Simulation summary

Ti2Mo2C3As2 in P-3m1; r2SCAN; D_calc: 7.03 g/cm3; cohesive energy per atom: 5.94 eV atom⁻¹; DOS at the Fermi level: 0.473 per eV per atom
CsCu15Sn16 in P-3m1; r2SCAN+rVV10; D_calc: 7.79 g/cm3; E_compound − E_competing phases: 35 meV atom⁻¹; cohesive energy per atom: 3.71 eV atom⁻¹; DOS at the Fermi level: 0.32 per eV per atom
Al2VO5 in Cmcm; r2SCAN; D_calc: 3.87 g/cm3; E_compound − E_competing phases: 51 meV atom⁻¹; cohesive energy per atom: 6.26 eV atom⁻¹
Sr3In2O5Cl2 in P4_2/mnm; r2SCAN+rVV10; D_calc: 5.19 g/cm3; cohesive energy per atom: 4.90 eV atom⁻¹
ScRh3Ge2 in Imma; LDA; D_calc: 8.82 g/cm3; E_compound − E_competing phases: 120 meV atom⁻¹; DOS at the Fermi level: 0.15 per eV per atom
Gd2Mg3Si3O12 in I4_1/acd; r2SCAN; D_calc: 5.08 g/cm3; E_compound − E_competing phases: 16 meV atom⁻¹; cohesive energy per atom: 6.32 eV atom⁻¹
Hf5Ir3B in P63/mcm; PBEsol; D_calc: 16.18 g/cm3; DOS at the Fermi level: 0.95 per eV per atom
PtRhO2 in R-3m; r2SCAN; D_calc: 11.53 g/cm3; E_compound − E_competing phases: 6 meV atom⁻¹; cohesive energy per atom: 4.89 eV atom⁻¹; DOS at the Fermi level: 0.09 per eV per atom
LaGaTeO6 in P-31c; r2SCAN; D_calc: 5.96 g/cm3; E_compound − E_competing phases: -32 meV atom⁻¹; cohesive energy per atom: 5.14 eV atom⁻¹
LaNb3W3MoS14 in P-6; r2SCAN+rVV10; D_calc: 5.53 g/cm3; cohesive energy per atom: 5.71 eV atom⁻¹
Ta2W9Sn in I4/mmm; r2SCAN; D_calc: 17.39 g/cm3; E_compound − E_competing phases: 47 meV atom⁻¹; cohesive energy per atom: 7.60 eV atom⁻¹; DOS at the Fermi level: 0.32 per eV per atom
AcRuSi in P4/nmm; r2SCAN; D_calc: 8.27 g/cm3; E_compound − E_competing phases: -18 meV atom⁻¹; cohesive energy per atom: 5.60 eV atom⁻¹; DOS at the Fermi level: 0.63 per eV per atom
Ta3O7I in Cmcm; r2SCAN; D_calc: 7.39 g/cm3; E_compound − E_competing phases: 24 meV atom⁻¹; cohesive energy per atom: 6.89 eV atom⁻¹
Ti2TaGe2C2 in R-3m; r2SCAN; D_calc: 7.91 g/cm3; E_compound − E_competing phases: 76 meV atom⁻¹; cohesive energy per atom: 6.41 eV atom⁻¹; DOS at the Fermi level: 0.31 per eV per atom
Sr4Nd4Ga3AlO16 in P1; rev-vdW-DF2; D_calc: 6.45 g/cm3; E_compound − E_competing phases: 20 meV atom⁻¹
Ac5RuS4 in I4/m; r2SCAN; D_calc: 7.79 g/cm3; E_compound − E_competing phases: 25 meV atom⁻¹; cohesive energy per atom: 5.42 eV atom⁻¹; DOS at the Fermi level: 0.98 per eV per atom